Calculated properties

When a neutral Pd vacancy (next to 10 Pd and 3 Si) in Pd5Si (Cmcm) (36-atom cell, Pd-rich) is calculated with HSE06 (remark: doubtful: it includes the strain energy of another functional's geometry), the defect formation energy is 1.73 eV.
We ran r²SCAN on a neutral radium-site vacancy in RaSr₂S₃ (P3̄m1) (24-atom cell, μ_i = μ_i(pure element)) and found that its defect formation energy is 7.42 eV.
When a neutral copper interstitial defect in TaSn₃S₈ (P2/m) (24-atom cell, μ_i = μ_i(pure element)) is calculated with rVV10, the defect formation energy is -0.29 eV.
We ran PBEsol on a neutral C vacancy (site 2 of 3) in HfZrCN (P3m1) (36-atom cell, from the pure elements) and found that its defect formation energy is 1.66 eV.
We ran r2SCAN+D3(BJ)-ATM+SOC on a neutral selenium-site vacancy (site 3 of 3) in Pt₅S₄Se₆ (P3̄m1) (60-atom cell, μ_i = μ_i(pure element)) (remark: doubtful: it includes the strain energy of another functional's geometry) and found that its defect formation energy is 1.98 eV.
When a neutral Ta-on-Nb antisite in TaNbAs2 (Imm2) (under -2.4% of biaxial strain in the (001) plane ({001} on the underlying tetragonal axes), 36-atom cell, from the pure elements) is calculated with optB86b-vdW (remark: doubtful: it includes the strain energy of another functional's geometry), the defect formation energy is 0.31 eV.
We ran HSE06 on a neutral fluorine interstitial defect in zincblende zinc polonide (32-atom supercell, Zn-rich conditions) (remark: doubtful: it includes the strain energy of another functional's geometry) and found that its defect formation energy is -1.57 eV.
We ran SevenNet-0+D3(BJ) (machine-learned potential) on a neutral Ba-on-Sr antisite (12-fold site) in BaSr8As6 (R-3) (30-atom cell, from the pure elements) (remark: doubtful: it relaxed to a cell whose proportions differ from the given one's by over 8%) and found that its defect formation energy is -0.03 eV.
When a neutral aluminum-site vacancy (site 2 of 8) in Al₈N₇P (Cm) (32-atom cell, μ_i = μ_i(pure element)) is calculated with r2SCAN+D4 (remark: doubtful: it includes the strain energy of another functional's geometry), the defect formation energy is 5.04 eV.
We ran MACE-MPA-0 (machine-learned potential) on a neutral Pt vacancy (site 1 of 3) in Y2RhPt5 (Pbam) (32-atom cell, from the pure elements) and found that its defect formation energy is 1.63 eV.
When a neutral nickel-site vacancy (site 1 of 3) in Y₂Ni₄Ge₃Si (P4̄m2) (30-atom cell, μ_i = μ_i(pure element)) is calculated with SevenNet-l3i5 (machine-learned potential), the defect formation energy is 0.92 eV.
When a neutral platinum-site vacancy (next to 2 Ni, 8 Pt and 2 Zn) in Pt₆NiZn₂ (Fmmm) (27-atom cell, μ_i = μ_i(pure element)) is calculated with r²SCAN (remark: doubtful: the cells may be in different spin or electronic states, so their differences needn't come from the stated change), the defect formation energy is 1.09 eV.